Simulation summary

* HfVF6 (Fm-3m): TASK largest local spin magnetic moment μ_spin 2.793 Bohr magnetons
* GdAgS2 (I4_1md): HSEsol largest local spin magnetic moment μ_spin 6.964 Bohr magnetons
* CoAg7 (I4/mmm): DFT-r2SCAN largest local spin magnetic moment μ_spin 2.018 Bohr magnetons
* NpSO5, nanosheet: N12 largest local spin magnetic moment μ_spin 1.111 Bohr magnetons
* KMnVF6 (P312), -3% equibiaxial strain in (0001): DFT-PBEsol largest local spin magnetic moment μ_spin 4.511 Bohr magnetons, strain energy 5.293 meV/atom, average in-plane stress (σxx + σyy)/2 (tensile > 0) -2.153 GPa
* C6H6Cl6FeO9Ru2 (P-1), at 0.5 GPa: rVV10 largest local spin magnetic moment μ_spin 3.405 Bohr magnetons
* Rb2CuNiCl6 (P-3m1), +2% equibiaxial strain in (0001): PBEsol+SOC largest local spin magnetic moment μ_spin 1.451 Bohr magnetons, magnitude of the largest atomic orbital magnetic moment 0.149 Bohr magnetons
* Ca3CoO (Pm-3m), ++− spin pattern: DFT-r2SCAN largest local spin magnetic moment μ_spin 2.041 Bohr magnetons